Calculated properties

| Formula | Space group | Theory | Remark | Highest zone-center phonon frequency [cm-1] |
|---|---|---|---|---|
| Hf₄InGaN₂ | P6̄m2, no. 187 | PET-OMat-S (machine-learned potential) | without LO-TO splitting | 524 |
| AgCdF3 | Pm-3m | PBEsol | without LO-TO splitting | 482 |